{"compound": "uncovered (111) face of rhodium", "system": "band of the C-O stretch of CO bonded to Ni and Rh (2 modes per cell) at the reacting site after the step Ni(CO)4 → Ni(CO)3* + CO*, supercell cross-section 1.0 nm²", "method": "rev-vdW-DF2", "remark": "such values missed their lab check in r2SCAN+rVV10; the product may have lower forms", "intensity-weighted ⟨ν̃_harm⟩ [1/cm]": 1859}
{"compound": "β-Si3N4(0001) (NH2: 6.0 nm⁻², NH: 6.0 nm⁻²)", "system": "band of the Si-N stretch of NH2 bonded to Hf and Si (the higher in wavenumber of 2 such; 3 modes per cell) at the reacting site after the step N-H* + HfBr4 → N-HfBr3* + HBr, supercell cross-section 1.5 nm²", "method": "PBEsol", "remark": "such values missed their lab check in r2SCAN+rVV10; the product may have lower forms", "intensity-weighted ⟨ν̃_harm⟩ [1/cm]": 798}
{"compound": "amorphous SiO2 with 4.1 OH/nm²", "system": "band of the O-H stretch of hydrogen-bonded OH bonded to Si (one mode per cell) at the reacting site after the step O-H* + (O)2Hf(C5H5)(NMe2)* → (O)3Hf(C5H5)* + HNMe2 (earlier: HfCp(NMe2)3 binds at O-H and loses NMe2 as HNMe2, then the grafted group loses NMe2 as HNMe2 to another O-H), supercell cross-section 1.5 nm²", "method": "rev-vdW-DF2", "remark": "such values missed their lab check in r2SCAN+rVV10; one small patch, and a learned potential made the glass; the product may have lower forms", "harmonic normal-mode frequency [1/cm]": 3520}
{"compound": "otherwise clean Si(001)-2×1", "system": "band of the Si-Cl stretch of Cl bonded to Si (one mode per cell) at the reacting site before the step Cl* + H* → HCl(g) (at neighbouring atoms of two dimers in one row (Si-Cl and Ge-H)), 2.4 nm² cell", "method": "PBEsol", "harmonic normal-mode frequency [1/cm]": 500}
{"compound": "bare Ru(0001)", "system": "band of the antisymmetric C-H stretch of CH2 bonded to C and Zn (mixed with the antisymmetric C-H stretch of CH3 bonded to C; one mode per cell) at the reacting site after the step ZnEt2 → ZnEt* + Et*, 1.0 nm² cell", "method": "r2SCAN+rVV10", "remark": "such values missed their lab check in r2SCAN+rVV10; the product may have lower forms", "harmonic normal-mode frequency [1/cm]": 3068, "band position with Morse anharmonic correction [1/cm]": 2935, "harmonic vibrational frequency upon H-to-D isotopic substitution [1/cm]": 2270}
{"compound": "uncovered (110) face of molybdenum", "system": "band of the symmetric Mo-O stretch of O bonded to three Mo (one mode per cell) at the reacting site after the step OH* → O* + H* (earlier: OH is adsorbed alone), supercell cross-section 1.1 nm²", "method": "rev-vdW-DF2", "remark": "such values missed their lab check in r2SCAN+rVV10; the product may have lower forms", "harmonic normal-mode frequency [1/cm]": 530}
{"compound": "hydroxylated monoclinic HfO2(-111), with 2.3 terminal OH and 2.3 bridging OH per nm²", "system": "band of the S-O stretch of O bonded to S (one mode per cell) at the reacting site after the step OH* + MeSO3H → O3SMe* + H2O, 1.3 nm² cell", "method": "rev-vdW-DF2", "remark": "such values missed their lab check in r2SCAN+rVV10; the product may have lower forms", "harmonic normal-mode frequency [1/cm]": 1203}
{"compound": "diamond-cubic germanium", "system": "S(Ge)–S(Ge) complex, at the measured lattice, charge +2, D3d symmetry, local vibrational mode: the highest of 2, shared by the defect's S and S, 2-fold degenerate", "method": "RPBE", "harmonic vibrational frequency (64-site supercell, single k-point) [1/cm]": 307}